| crystal | case | functional | remark | largest free energy barrier at 25 °C measured from the reactants or any preceding minimum [kJ mol⁻¹] | decadic logarithm of the Eyring–Polanyi rate per bond in s⁻¹ at 25 °C with etchant at 1 mol dm⁻³ |
|---|---|---|---|---|---|
| aqueous-phase oxidation of In(OH)$_{2}$(H$_{2}$O)-PH$_{2}$ (a model cluster for InP) with H$_{2}$O$_{2}$ at the In-P bond | 4 extra explicit H2O, [etchant] = 1 M, multistep oxidation pathway | ωB97M-V/SMD//B3LYP-D4 | this method missed its lab check; B3LYP-D4 and ωB97M-V disagree, so the saddle may be misplaced; probably too high, as this functional overestimates saddles with a long O-O bond; the metal has fewer neighbors than in many solids, so may react far more easily than its film; the metal may hold too few waters; ωB97M-V's barriers on metals are below measured ones | 117.6 | -7.8 |